Computed values

According to DFT-r2SCAN, a Co4Ti3Mg(0001) slab (space group R-3m) (remark: on the Co side of (0001), next to Co and Ti) has a DFT-r2SCAN energy of side-by-side NH3 dissociation products of -2.32 eV.